DFT results

| Crystal | Symmetry | Method | Remark | Average electron effective mass [m_0] |
|---|---|---|---|---|
| NbRb2SeCl5 | I4mm | DFT-r2SCAN | doubtful | 2.06 |